| Compound | Space group | Theory | Result |
|---|---|---|---|
| Cd2 Mg1 S1 Se2 | Cmc2_1, orthorhombic | DD-r2SCANH with spin-orbit coupling | bandgap difference (lowest direct − fundamental, DD-r2SCANH) 0.00 eV |
| Bi4 Li1 Nb3 O14 (0 0 1) | C2/c, monoclinic | r2SCAN+rVV10 | surface formation energy 0.9 J m⁻² |
| B2 cobalt monoaluminide (2 1 1) | Pm-3m, cubic | r2SCAN | surface formation energy 2.7 J m⁻² |
| Ca5 Ga6 O14 | Cmc2_1, orthorhombic | r2SCAN | formation energy -2.6 eV/atom |
| CuHg2InS4 | I-42m | TASK | theoretical direct–fundamental bandgap difference (TASK) 0.00 eV |
| Ga2 Mg1 Zr2 | P4/mbm, tetragonal | r2SCAN | formation energy -0.6 eV/atom |
| ζ-Ta4C3 (10-17) | R-3m, rhombohedral | r2SCAN | surface formation energy 2.2 J m⁻² |
| Bi5 Hg2 In1 | Cm, monoclinic | r2SCAN+rVV10 | shear modulus of elasticity 8 GPa; Young's modulus 21 GPa |